Compound & Space group & Theory & Remark & Result \\
\hline
RaFe2CmO5 & P4/mmm & r2SCAN+U & - & largest on-site spin moment (sphere-integrated) 6.52 μB \\
rhombohedral Y$_{2}$ZrFe$_{9}$ & R$\bar{3}$m, #166 & r2SCAN & - & bulk elastic modulus 116 GPa \\
triclinic C$_{15}$H$_{13}$ClN$_{2}$OS & P$\bar{1}$, #2 & r2SCAN+rVV10 & - & C–Cl nearest-neighbor distance 1.74 angstrom \\
monoclinic La$_{4}$AsTe$_{2}$S & P2/m, #10 & r2SCAN+rVV10 & - & reflectivity at 450 nm 24 %; reflectivity at 550 nm 20 %; reflectivity at 633 nm 12 %; reflectivity at 650 nm 11 % \\
tetragonal MgZn$_{2}$MnS$_{4}$ & I$\bar{4}$2m, #121 & r2SCAN & - & mean local plus induced spin moment per Mn atom 5 μB \\
tetragonal Fe$_{6}$Ge$_{2}$N & P4/mmm, #123 & r2SCAN & - & magnetic moment 0.7 Bohr magnetons per atom \\
triclinic Nd$_{7}$O$_{5}$(SeO$_{3}$)$_{4}$Cl$_{3}$ & P$\bar{1}$, #2 & r2SCAN & - & electron effective mass m$_{e}$* (7° off the b-axis) 2.3 m_e; conduction-band effective mass 7° off the bc-plane normal 15 m_e; effective electron mass at 2° to the c direction 24 m_e \\
YNbGa & P4/nmm & r2SCAN & metallic, and in good metals electrons carry most of the heat & κ$_{el}$ at 300 K from the Wiedemann–Franz relation 27 W/m·K; K/G 2.32; compressional wave velocity 4.67 km s⁻¹; transverse acoustic velocity 2.44 km s⁻¹; Debye-averaged speed of sound 2.73 km s⁻¹; Debye temperature T$_{D}$ 291 K; κ$_{L}$,min 0.68 W/m·K \\
monoclinic GaRhCl$_{6}$ & C2, #5 & r2SCAN+rVV10 & - & hole effective mass along a 2.4 m_e; out-of-plane hole effective mass (⊥ ab) 2.9 m_e; hole eff. mass (b direction) 4.2 m_e \\
tetragonal BeMnGa$_{4}$Se$_{8}$ & P$\bar{4}$, #81 & HSE06 & - & theoretical band gap 2.7 eV \\
orthorhombic Ca$_{3}$Rh$_{2}$P$_{2}$ & Pbcm, #57 & r2SCAN & - & Rh–P nearest-neighbor distance 2.38 angstrom; Ca–P nearest-neighbor distance 2.89 angstrom; Ca–Rh nearest-neighbor distance 2.91 angstrom \\
tetragonal AgBi$_{2}$CuO$_{2}$Se$_{2}$ & P$\bar{4}$m2, #115 & r2SCAN & - & pressure derivative of the band gap 25.8 meV/GPa; theoretical volume deformation potential of the band gap a$_{V}$ -2.11 eV; theoretical slope of the minimum direct gap vs. ln(V/V$_{0}$) -4.62 eV; bulk modulus 81.9 GPa \\